Computed values

Q: What does SG4 give for GaNi$_{8}$Y$_{3}$ [Cm]?
A: The density of states N(E) averaged over approximately E$_{F}$ ± 0.4 eV is 0.791 states/eV per atom.

Task: estimate the PET-OMat-S (machine-learned potential) result for Sn3PbSSeTe2 [I4mm].
Answer: E$_{f}$ -0.36 eV per atom

Task: estimate the HSE result for Hf substituting for Sc in ScPt2Ag [I4/mmm] (1 in 8).
Answer: substitutional energy 0.03 eV

Q: What does r²SCAN give for AlCuRu$_{4}$Mo$_{2}$ (11$\bar{2}$0) [R$\bar{3}$m] (4.3 Å film)?
A: The mean distance to the closest neighbouring atom is 2.458 Å, the distance between the top and bottom atomic planes of the slab is 2.532 Å and the smallest interatomic separation is 2.392 Å.

Q: What does DFT-LDA give for wolframite-type TaScO$_{4}$ (remark: doubtful: it includes the strain energy of another functional's geometry)?
A: The E$_{f}$ is -3.56 eV per atom.

Q: What does DFT-LDA give for NiPdGe$_{2}$ [P2$_{1}$/m]?
A: The density of states N(E) averaged over approximately E$_{F}$ ± 0.2 eV is 0.345 states/eV per atom.

Q: What does SevenNet-l3i5 (machine-learned potential) give for a neutral In vacancy in HfZr6In [P4/mmm] (32-atom cell, from the pure elements)?
A: The formation enthalpy is 2.26 eV.

Q: What does PET-OMAD-S+D3(BJ) (machine-learned potential) give for Hg5S2Te3 [I-4m2]?
A: The E$_{f}$ is -0.10 eV per atom.

Task: estimate the DFT-LDA result for silicon-site zinc in tetragonal SiS$_{2}$ [I$\bar{4}$2d] (1 in 8) (remark: doubtful: the moment doesn't fit the electron count, so bands are partly filled on this k-mesh).
Answer: total spin moment m$_{s}$ of the cell 1.802 μB and highest spin magnetic moment among all atomic sites 0.169 μB

Task: estimate the r²SCAN result for S substituting for Cl (site 2 of 4) in Sc5CCl8 [C2/m] (1 in 16).
Answer: a-axis length 17.94 Å, lattice parameter b 3.542 Å, c-axis length 12.12 Å, average of the 3 shortest interatomic distances from the doping site 2.463 Å and relative change in mean atomic volume 0.379 %

Task: estimate the r2SCAN+rVV10 result for the (001) surface of CoPd2 [I4/mmm] (11.1 Å film) (remark: doubtful: it includes the strain energy of another functional's geometry).
Answer: γ$_{surf}$ 1.79 J m⁻²

Q: What does SOGGA give for the (110) surface of Heusler MnRu2Ga [Fm-3m] (8.4 Å film) (remark: not the ground state)?
A: The magnetic moment per atom is 0.62 μB per atom.

Task: estimate the GGA-PBEsol result for indium-site tin (site 1 of 3) in GaIn$_{6}$Sb$_{7}$ [C2/m] (1 in 18).
Answer: density of states N(E) averaged over approximately E$_{F}$ ± 0.4 eV 0.575 states/eV per atom

Task: estimate the HSE result for Mo$_{3}$W$_{2}$Nb$_{4}$ [P$\bar{3}$m1] (remark: doubtful: the average over energy may be far from the value at the Fermi level itself, and can even change the other way).
Answer: density of states N(E) averaged over approximately E$_{F}$ ± 0.4 eV 0.477 states/eV per atom

Task: estimate the HISS result for HfZr2CoNi2Al3 [Amm2].
Answer: density of states N(E) averaged over approximately E$_{F}$ ± 0.4 eV 0.411 states/eV per atom and energy relative to the composition-weighted average of Zr$_{3}$CoNi$_{2}$Al$_{3}$ and Hf$_{3}$CoNi$_{2}$Al$_{3}$ in their P$\bar{6}$2m forms 0.188 meV/atom

Task: estimate the r2SCAN+SOC result for arsenic-site tellurium (site 1 of 2) in ordered LaAs$_{0.8}$Sb$_{0.2}$ [Immm] (1 in 12) (remark: doubtful: it includes the strain energy of another functional's geometry).
Answer: substitutional energy -0.63 eV

Q: What does HSE give for RuYO$_{4}$ [P2$_{1}$/c]?
A: The density of states N(E) averaged over approximately E$_{F}$ ± 0.4 eV is 0.231 states/eV per atom.

Task: estimate the GGA-PBEsol result for Ca$_{5}$SrSe$_{6}$ [P$\bar{6}$2m].
Answer: energy relative to the composition-weighted average of CaSe and SrSe in their P63/mmc forms 6.229 meV/atom and hole effective mass (harmonic mean over directions) 0.329 mₑ

Q: What does PET-OMat-S (machine-learned potential) give for a neutral vacant nickel site (6-fold site) in Ni$_{5}$PtSe$_{8}$ [I$\bar{4}$m2] (28-atom cell, from the pure elements)?
A: The formation enthalpy is 1.74 eV.

Task: estimate the PET-MAD-S 1.6 (machine-learned potential) result for Ga$_{5}$InMg$_{6}$ (010) [C2/m] (6.4 Å film) (remark: doubtful).
Answer: γ$_{surf}$ 0.71 J m⁻²

Task: estimate the DFT-LDA result for orthorhombic NiMnGe.
Answer: magnetic moment per atom 1.03 μB per atom

Q: What does WC give for a film, in (010) orientation, of RhIrW (about 9 Å thick (on the ordered crystal's own axes))?
A: The density of states N(E) averaged over approximately E$_{F}$ ± 0.2 eV is 1.122 states/eV per atom.

Task: estimate the r2SCAN+rVV10 result for a neutral Al vacancy (8-fold site) in Ni3Cu3Al2 [R3m] (32-atom cell, from the pure elements).
Answer: formation enthalpy 2.44 eV

Q: What does GGA-PBEsol give for a neutral vacant oxygen site (2-fold site) in PtBi$_{2}$NiO$_{6}$ [R3] (30-atom cell, from the pure elements)?
A: The formation enthalpy is 2.43 eV.

Task: estimate the N12 result for SnCs$_{2}$Cl$_{4}$Br$_{2}$ (100) [I4/mmm] (15.0 Å film).
Answer: E$_{vac}$ − E$_{CBM}$ 4.38 eV

Task: estimate the PBEsol+SOC result for GaFe$_{2}$Mn (110) [Fm$\bar{3}$m] (4.0 Å film) (remark: not the ground state; doubtful: the run may have ended in a false, metastable or unconverged electronic or spin state).
Answer: density of states N(E) averaged over approximately E$_{F}$ ± 0.2 eV 1.415 states/eV per atom and highest spin magnetic moment among all atomic sites 1.601 μB

Q: What does DFT-LDA give for the (001) surface of MgNiO3 [Pnma] (7.3 Å film)?
A: The density of states N(E) averaged over approximately E$_{F}$ ± 0.2 eV is 0.521 states/eV per atom.

Q: What does BLYP give for the (11-20) surface of Cu4Al3 [R3m] (4.1 Å film)?
A: The work function is 3.81 eV.

Q: What does HSE give for zircon-type VTmO$_{4}$?
A: The highest spin magnetic moment among all atomic sites is 1.985 μB.

Task: estimate the HSE result for AlGa3P2As2 [P-1].
Answer: atomic volume 22.0 Å^3/atom

Q: What does BEEF-vdW give for the (11-20) surface of Pt2NiAg [R-3m] (8.2 Å film)?
A: The work function is 4.98 eV.

Task: estimate the HSEsol result for Pb substituting for Al (next to 1 N) in In3Al2N4As [Cm] (1 in 6).
Answer: density of states N(E) averaged over approximately E$_{F}$ ± 0.4 eV 0.083 states/eV per atom